Compound, Case, Method, Remark, Tensile (+) or compressive (−) surface stress along the cell's 5.12 Å axis [N/m], Tension-positive surface stress at right angles to the cell's 5.12 Å side [N/m], Shear surface stress abs(f12) (axis 1 along the 5.12 Å lattice vector) [N/m]
freestanding (210)-oriented brookite (Pbca) TiO2 film 5 cation layers thick, "indexed with a = 9.2 Å, b = 5.4 Å, c = 5.1 Å, no adsorbates", r2SCAN+rVV10, not checked against measurements, -2.96, 0.09, 0.00
"freestanding (11-20)-oriented α-Al2O3 (corundum structure, R-3c) film 2 cation layers thick", "indexed with a = 4.8 Å, b = 4.8 Å, c = 13.0 Å, no adsorbates", r2SCAN+rVV10, not checked against measurements; it may have no barrier to the lower form; only metastable, 0.08, 3.00, 1.52